An Ir-on-Ta substitution in barium aluminum tantalate in Fm-3m (1 of 4 replaced) was studied in HSE06, where its computed maximum bandgap in the neighbourhood of the Fermi energy equals 2.387 eV, its computed highest occupied to lowest unoccupied eigenvalue gap equals 1.371 eV, its total spin magnetic moment of the cell equals 2 μB and its max. atomic spin moment m_s equals 1.155 μB. Ga8P2As5Sb in Pm was studied in HSE06, where its computed maximum bandgap in the neighbourhood of the Fermi energy equals 0.873 eV and its computed highest occupied to lowest unoccupied eigenvalue gap equals 0.873 eV.